crystal  space group  method  largest atomic moment [μB]  magnetisation [T]  lead of parallel spins over the best other order [meV per magnetic atom]
Ni2Rh2O5  P321  r²SCAN+U  1.65  0.00  -73